## amorphous InGaZnO4 (cooled at 270 K/ps), Zn atom (neighbours O at 1.82, 1.87 and 1.99 Å; nearest metal Zn at 2.90 Å; 2.66 Å from the defect) at interstitial H (charge +1; as a hydroxyl; nearest metals Zn at 2.3 Å, In at 2.6 Å, Ga at 2.6 Å, Zn at 2.7 Å and In at 3.0 Å)
r2SCAN ΔSCF results
remark: not checked against measurements; a learned potential made the glass; without the cell's charged background, about 0.2 eV higher per unit of positive charge
core-level Zn 2p binding-energy shift (relative to its element's mean in the defect-free film): 0.47 eV

## amorphous SiO2 film surface with an areal OH density of 4.1/nm², reaction O-[C4H12NSi]* + MoCl5 → O-MoCl4* + [C4H12NSi]Cl at a full inhibitor layer of bis(dimethylamino)dimethylsilane (bound by SiMe2(NMe2)2 + H* → SiC4H12N* + C2H7N; 2.1 per nm²), less one molecule per cell,, 1.45 nm² cell, gas at 10 Pa
transition-state theory on r2SCAN+rVV10 results
remark: not checked against measurements; one patch of a glass that a learned potential made; the reference layer relaxed to a lower form; the slab has a lower form; with estimated vibrations
log10 of the net rate per site in s⁻¹, ignoring competing reactions (250 °C): -14.8
log10 of the net rate per site in s⁻¹, ignoring competing reactions (400 °C): -11.6
log10 of the net rate per site in s⁻¹, ignoring competing reactions (550 °C): -9.6

## amorphous Si3N4 with 4.3×10¹⁴ cm⁻² NH2 and 4.3×10¹⁴ cm⁻² NH, reaction [C2H3O2]* + Ru(chd)(CO)3 → [C2H3O2]Ru(chd)(CO)2* + CO (Ru(chd)(CO)3 = tricarbonyl(1,3-cyclohexadiene)ruthenium) at a full inhibitor layer of acetic acid (bound by AcOH + NH2* → C2H3O2* + NH3; 4.3 per nm²), less one molecule per cell,, 1.16 nm² cell
HSE06-D3(BJ)//r2SCAN+rVV10 results
remark: not checked against measurements; from a constrained structure, not a true saddle; its edge-sharing tetrahedra may be unusually reactive; one patch of a glass that a learned potential made; the slab has a lower form
transition-state energy (relative to the separated reactants): 1.20 eV
activation barrier (from the adsorbed state): 1.95 eV

## non-crystalline In–Ga–Zn oxide with [In]:[Ga]:[Zn] = 5:1:3, O atom (bonded to 3 In and 1 Ga; to 2 In, 1 Ga and 1 Zn without the defect; 2.91 Å from the defect) at interstitial H (charge -1; as a hydroxyl; nearest metals Zn at 2.4 Å, In at 2.6 Å, Zn at 2.6 Å, In at 2.7 Å and Zn at 2.9 Å)
LAK on r2SCAN geometries results
remark: such values missed their lab check; a learned potential made the glass; it may ionize in a larger cell; metals trap two of the electrons, and in HSE06 such forms are almost never as stable as charge +1; includes a lasting rearrangement of the glass
quadrupole coupling C_Q of ¹⁷O: 3.04 MHz

## (OH + H)/Si0.5Ge0.5(100) (Si–OH and Ge–H on each dimer, alternate sides of the row), O atom (in Cl2HMoO2; bonded to Mo, and to Si and Ge of the surface) of reacted MoO2Cl2 (split into Cl2MoO (on Ge and H) and O (on Ge and Si)), coverage 0.82 per nm²
HSE06 ΔSCF on r2SCAN+rVV10 geometries results
remark: not checked against measurements; one random arrangement of the alloy; other products may be lower
core-level O 1s binding-energy shift (relative to O bonded to Mo in gaseous MoO2Cl2): -2.75 eV

## pair of neutral Fe and Tc atoms in vacuum, lowest electronic state found, head-on collision, by centre-of-mass energy
scalar-relativistic MP2 results
remark: not checked against measurements
distance of closest approach (at 100 eV): 0.992 Å
distance of closest approach (at 300 eV): 0.796 Å
distance of closest approach (at 1000 eV): 0.598 Å
distance of closest approach (at 3000 eV): 0.4187 Å

## tetragonal (P42/nmc) phase of Hf0.5Zr0.5O2 doped with Mn on 3.12% of cation sites, with 1.56% of the O sites vacant for charge compensation, stress-free, one quasi-random Zr16Hf15MnO63 cell
r2SCAN results
remark: not checked against measurements
shortest edge of the pseudocubic cell: 5.081 Å
middle edge of the pseudocubic cell: 5.081 Å
longest edge of the pseudocubic cell: 5.203 Å

## amorphous ZrO2, one Ar atom, at one cell's bottleneck, in a ring of 5 Zr and 5 O atoms, centred 1.75 Å from the nearest atom of the undisturbed glass, closest contact Ar to O 2.45 Å
PBE0-D3(BJ) on r2SCAN+rVV10 geometries results
remark: not checked against measurements; a learned potential made the glass; bonds of the glass change; a lower path may be missing
barrier to permeation (highest point of the easiest path through the glass, relative to the free gas): 5.31 eV
barrier to diffusion (highest point of the easiest path through the glass, relative to the lowest site): 4.05 eV

## amorphous In-Ga oxide (In:Ga = 3:1), O atom (bonded to 3 In at 2.06 to 2.14 Å), defect-free, quenched sample 3
LAK on r2SCAN geometries results
remark: such values missed their lab check; a learned potential made the glass
quadrupole coupling C_Q of ¹⁷O: 3.46 MHz

## amorphous In-Ga mixed oxide with a molar In-to-Ga ratio of 1:1, Ga atom (bonded to 4 O at 1.84 to 1.89 Å) (the lower in coupling of 2 such), defect-free, quenched sample 4
r2SCAN results
remark: such values missed their lab check; a learned potential made the glass
quadrupole coupling C_Q of ⁷¹Ga: -19.2 MHz
field-gradient asymmetry η: 0.81

## the gas-phase ligand exchange TiF4 + SiCl4 → TiClF3 + SiCl3F
ωB97M-V//ωB97X-D3(BJ) results
remark: not checked against measurements
reaction enthalpy at 298 K: -22.2 kJ/mol
Gibbs energy of reaction at 100 °C and 1 bar: -30.7 kJ/mol
Gibbs energy of reaction at 200 °C and 1 bar: -32.9 kJ/mol
Gibbs energy of reaction at 300 °C and 1 bar: -35.2 kJ/mol
Gibbs energy of reaction at 400 °C and 1 bar: -37.4 kJ/mol

## O-O dimer formed by self-trapped holes (peroxide, defect charge +2) in an amorphous oxide with cation ratio In:Ga:Zn = 5:1:6, on atoms within a few Å of an O site at the top of the valence band, originally bonded to Zn at 1.99 Å, Zn at 2.01 Å, In at 2.10 Å, Zn at 2.17 Å
HSE06 (relaxed in HSE06) results
remark: a learned potential made the glass; not checked against measurements, and a related check on crystals missed; one site in one model
effective correlation energy U: -0.75 eV